Computed values

1. Y2CdP2Br2 in R3m, -1.5% biaxial strain in the (0001) plane: GGA-PBE volume 29 Å³/atom